Computed values

HSE06 run on wurtzite GaN (P63mc), interstitial Rh, charge +2, spin 1/2, about Cs symmetry, nucleus: Ga with 4 N at 1.93 to 2.01 Å, 4.14 Å from the atom with the most spin, mean of 2 alike (remark: the isotropic part lacks core polarization) finished: ⁶⁹Ga principal hyperfine coupling constant (smallest in magnitude) = 27.5 MHz, ⁶⁹Ga A-tensor eigenvalue of intermediate magnitude = 27.6 MHz, ⁶⁹Ga A-tensor eigenvalue of largest magnitude = 32.9 MHz